Simulation summary

GGA-PBEsol gives Ir$_{2}$CoNiAl$_{4}$ (space group P4mm) a magnetic moment of 0.06 μB/atom. HISS predicts that Zr$_{2}$CrMnCo$_{2}$ (space group Cmcm) (remark: doubtful: it relaxed to a cell whose proportions differ from the given one's by over 8%) has a magnetic moment of 1.63 μB/atom. PBEsol+SOC gives Fe7Al (space group Fm-3m) a magnetic moment of 2.09 μB/atom. GGA-PBEsol predicts that Ti$_{2}$CrCoPt$_{2}$Al$_{2}$ (space group P4mm) has a magnetic moment of 0.09 μB/atom. GGA-PBEsol gives AgMn$_{2}$GaTe$_{4}$ (space group I-42m) (on the lattice of AgCd2GaTe4) a magnetic moment of 1.24 μB/atom. r²SCAN gives VRhAu (space group I4mm) (on the lattice of NbRhAu) a magnetic moment of 0.28 μB/atom. GGA-PBEsol predicts that ordered CrTa$_{0.5}$Nb$_{0.5}$C$_{2}$ (space group R-3m) (R-3m order with 40% unlike pairs) has a magnetic moment of 0.38 μB/atom. PBE0 gives trirutile CuTa$_{2}$O$_{6}$ (-4.5% uniaxial strain along [110]) a magnetic moment of 0.11 μB/atom. GGA-PBEsol predicts that Co$_{2}$PtCu$_{4}$ (space group Imm2) has a magnetic moment of 0.51 μB/atom. rVV10 gives CdMnSi (space group P4/nmm) (on the lattice of MgMnSi) a magnetic moment of 0.55 μB/atom. r²SCAN predicts that TiTa$_{4}$Fe$_{5}$ (space group P4/mmm) (+2.4% biaxial strain in the (001) plane, other dimensions held) (remark: doubtful) has a magnetic moment of 0.41 μB/atom. PBEsol+SOC predicts that GdRuGe$_{2}$ (space group P2$_{1}$/m) has a magnetic moment of 1.74 μB/atom. r²SCAN predicts that Y$_{2}$MnZrS$_{6}$ (space group R3) (+1.6% biaxial strain in the (10-10) plane, other dimensions held) has a magnetic moment of 0.50 μB/atom. GGA-PBEsol predicts that UFeSn (space group P-62m) (remark: doubtful) has a magnetic moment of 0.38 μB/atom. r²SCAN gives Mo$_{8}$Co (space group I4/mmm) (remark: doubtful: two programs disagree under PBEsol) a magnetic moment of 0.31 μB/atom. TM gives RhPt6Ag3 (space group P3m1) a magnetic moment of 0.07 μB/atom. GGA-PBEsol gives FePt$_{3}$Pd$_{8}$ (space group P2/m) a magnetic moment of 0.47 μB/atom. r²SCAN predicts that Cr$_{3}$Hf$_{2}$Ta$_{3}$C$_{8}$ (space group P2/m) has a magnetic moment of 0.45 μB/atom. BLYP predicts that FeSnPb (space group Ima2) (spins alternating (100) planes) has a magnetic moment of 0.00 μB/atom. vdW-DF2 gives MnFe$_{5}$Pd$_{2}$ (space group Pmmm) a magnetic moment of 2.23 μB/atom. r²SCAN gives Rh$_{4}$NiCu (space group P3m1) a magnetic moment of 0.59 μB/atom. HSE predicts that NpP (space group P-6m2) has a magnetic moment of 2.00 μB/atom. MN15-L predicts that CsIrF$_{6}$ (space group R-3m) (+1.5% uniaxial strain along [0001], other dimensions held) has a magnetic moment of 0.25 μB/atom. BEEF-vdW gives Mn$_{7}$Pd$_{9}$ (space group I4/mmm) (remark: not the ground state) a magnetic moment of 1.98 μB/atom.